Computed values

Compound  Space group  Theory  Remark  Mixing energy relative to PdAl and CoAl in the Pm-3m structure [meV atom⁻¹]
CoPd2Al3  P-3m1  LDA (VWN)  doubtful: it includes the strain energy of another functional's geometry  69.17